Calculated properties

amorphous In-Ga-Zn oxide (In:Ga:Zn = 1:3:2), O atom (bonded to 2 In and 1 Ga; 3.17 Å from the defect) at interstitial H (charge -1; as a hydroxyl; nearest metals Zn at 2.4 Å, Zn at 2.5 Å, Zn at 2.8 Å, In at 2.9 Å and Ga at 2.9 Å)
functional: HSE06 on r2SCAN geometries
remark: such values missed their lab check; a learned potential made the glass; metals trap two of the electrons, and in HSE06 such forms are almost never as stable as charge +1
C_Q(¹⁷O): 4.53 MHz

4H-carborundum in P63mc, substitutional cobalt on the silicon site, Wyckoff 2b site, 4-fold coordinated by C, mean neighbour distance 1.89 Å
functional: r2SCAN
remark: this charge state isn't settled
Co–C nearest-neighbour bond length for charge -1: 1.95 Å
off-centre displacement of the Co atom at charge -1: 0.01 Å

hydroxylated α-cristobalite SiO2(101) (4.9 OH/nm², single silanols), etch step (*O)3Si(NH2) + H2O(g) → (*O)3Si(OH) + NH3(g) (H2O replacing NH2), 1.63 nm² slab model
functional: transition-state theory on HSE06-D3(BJ)//r2SCAN+rVV10 with a ωB97M-V cluster correction
remark: r2SCAN+rVV10 missed its lab check on barriers
log₁₀ of the barrier-crossing rate (s⁻¹ per free site) from the gas phase at 25 °C and 1 Torr: -11.8
log₁₀ of the barrier-crossing rate (s⁻¹ per free site) from the gas phase at 250 °C and 1 Torr: -5.6
log₁₀ of the barrier-crossing rate (s⁻¹ per free site) from the gas phase at 600 °C and 1 Torr: -2.2
log₁₀ of the surface reaction rate constant k (s⁻¹) from the adsorbed state at 25 °C: -11.3
log₁₀ of the surface reaction rate constant k (s⁻¹) from the adsorbed state at 250 °C: -0.7
log₁₀ of the surface reaction rate constant k (s⁻¹) from the adsorbed state at 600 °C: 5.0

o-hafnium dioxide in Pca21, interstitial magnesium diffusion, path: the lowest for long-range travel along one line, charge +2
functional: PBEsol
remark: not checked against measurements
barrier height for migration: 2.23 eV
migration volume (positive if pressure raises the barrier): -1.0 Å3
strain derivative of the migration barrier for biaxial strain in the (001) plane (tensile positive): 20 meV/%
strain coefficient of the migration energy under uniaxial tension along [100]: -9 meV/%

monoclinic (P21/c) HfO2 where Al and Gd occupy 3.12% and 3.12% of the cation sites and compensating vacancies occupy 1.56% of the O sites, fully relaxed Hf30AlGdO63 supercell, one special quasi-random structure
functional: r2SCAN+rVV10
remark: not checked against measurements
shortest axis of the pseudocubic unit cell: 5.104 Å
pseudocubic lattice parameter bpc, with apc ≤ bpc ≤ cpc: 5.179 Å
largest pseudocubic lattice parameter: 5.252 Å

clean (110) surface of tungsten, surface W atom (bonded to 10 W, and to 2 C of the adsorbate; 0.1 Å above the adsorbate-free surface's top heavy atom; one of 2 alike) beside intact adsorbed aniline, at a coverage of 0.88/nm²
functional: PBEsol ΔSCF on r2SCAN+rVV10 geometries
remark: its lab check passed, but had no case like this
W 4f7/2 XPS peak position on a Fermi-referenced binding-energy scale calibrated with one measured line: 31.28 eV
W 4f7/2 relative binding energy (substrate line set to zero): -0.12 eV

gas-phase dissociation SbH(NHMe)2⁻ → Sb(NHMe)2 + H⁻
functional: ωB97M-V//ωB97X-D3(BJ)
remark: not checked against measurements; the ion is at best metastable
ΔE_diss(0 K): 1.70 eV

gaseous NiPr2⁺, singlet, rearranged, cation of: diisopropylaminyl radical
functional: ωB97X-D3(BJ)
N partial atomic charge (Hirshfeld): 0.02 e

amorphous phase of In-Ga-Zn-O with 4:1:1 cation stoichiometry, In atom (neighbours O at 2.11, 2.12, 2.14, 2.19, 2.24 and 2.38 Å; nearest metal In at 3.13 Å; 4.39 Å from the defect) at an O vacancy holding one H (charge 0; as H on metal; the missing O was bonded to 3 In and 1 Zn; nearest metals In at 1.9 Å, Ga at 1.9 Å, In at 2.5 Å, In at 3.0 Å and Zn at 3.0 Å)
functional: HSE06 on r2SCAN geometries
remark: a learned potential made the glass; the structure isn't a minimum in HSE06; it may ionize in a larger cell; this form is never the stable one in HSE06
s-orbital spin population in the atom's PAW sphere: 0.001 electrons
spin-up minus spin-down p occupancy of the atom's PAW sphere: 0.000 electrons
d-orbital spin population in the atom's PAW sphere: 0.000 electrons

low-density amorphous structure of InGaZnO4 at 5.53 grams per cubic centimetre, O atom (bonded to 2 In and 2 Zn; 3.78 Å from the defect) at interstitial H (charge +1; as a hydroxyl; nearest metals Ga at 2.3 Å, In at 2.8 Å, In at 2.9 Å, In at 3.2 Å and In at 3.3 Å)
functional: LAK on r2SCAN geometries
remark: such values missed their lab check; a learned potential made the glass
C_Q(¹⁷O): 3.10 MHz

Σ = 3 [1-10] (110)//(114) asymmetrical tilt boundary in NaCl-type TiN
functional: RPBE
remark: not checked against measurements
work of separation into two free surfaces: 2.68 J m-2

third transition state in the aqueous cleavage of the Si-Ge bond of Si(GeH3)(OH)2-GeH3 (a cluster model of SiGe) by water, 3 further explicit waters, in pure water, associative path; at this point: H transfer
functional: ωB97M-V/SMD//B3LYP-D4
IAO-derived charge of the silicon center: 1.58 e
q_IAO(leaving Ge): -0.18 e